formula, symmetry, method, remark, formation energy per atom [eV/atom]
Ga4Cl7, "R-3m, rhombohedral", LDA, doubtful: it includes the strain energy of another functional's geometry, -1.0
TiPt4Te6Se4, "P3m1, trigonal", vdW-DF-cx, -, -0.4
SmV6In2Ga4, "Immm, orthorhombic", PBE, -, -0.1
HfZrN2, "P4/mmm, tetragonal", PBEsol, -, -2.0
SrAl2TiO6, "R32, rhombohedral", LAK, -, -3.1
BaNi2As2, "C2/m, monoclinic", revTPSS, doubtful: it includes the strain energy of another functional's geometry, -0.6
CdSnS3, "R-3, rhombohedral", PET-OMat-S+D3(BJ) (machine-learned potential), -, -0.6
SnGe4SeTe4, "Cm, monoclinic", PBEsol, -, -0.2
Cu2Cr2PAs, "P4mm, tetragonal", PBEsol, -, -0.1
ZrSn4S8Se2, "P3m1, trigonal", PET-MAD-S 1.6+D3(BJ) (machine-learned potential), -, -0.8
BaFe2OS2, "Pmmn, orthorhombic", LDA, doubtful: it includes the strain energy of another functional's geometry, -1.3
FeNi2As2O8, "Cmce, orthorhombic", PBE+U, -, -1.6